First-principles data

reaction Ti(CH3)(Cp)* → Ti(Cp)* + CH3* on Si-terminated C49-TiSi2(021) (axes a < c < b) by rev-vdW-DF2 -> Ti-C bond length in the transition state (breaking bond) 2.79 Å, ν_imag of the transition state (magnitude, slab frozen) 122 cm⁻¹, net adsorbate charge at the transition state from Bader analysis 0.11 e, ΔZPE‡ (forward) -0.03 eV